Computed values

SiC (P6_3mc), interstitial He at the C core of the Frank partial of vacancy type, 4H polytype, b = 1/4[0001], ξ along ⟨11-20⟩, faulted (0001) plane, lowest-energy core among those searched, 12.3 Å line length per defect by r²SCAN -> nearest-neighbor distance of He in bulk, q = 0 2.01 Å, Löwdin charge of He in the bulk, charge state 0 0.11 e, bulk defect relaxation volume (q = 0) 3.5 Å3